Computed values

crystal	system	method	remark	initial-state O 1s binding-energy shift (relative to its element's mean in the defect-free film) [eV]	initial-state O 1s binding-energy shift (relative to the same atom without the defect) [eV]
InGaZnO4 in the amorphous phase	O atom (bonded to 1 In, 1 Ga and 1 Zn; 3.99 Å from the defect) at interstitial H (charge +1; as a hydroxyl; nearest metals Zn at 2.3 Å, Zn at 2.5 Å, In at 2.5 Å, In at 2.6 Å and In at 2.8 Å)	r²SCAN	not checked against measurements; a learned potential made the glass; without the cell's charged background, about 0.2 eV higher per unit of positive charge; with the core hole its sign may differ	-0.31	-0.07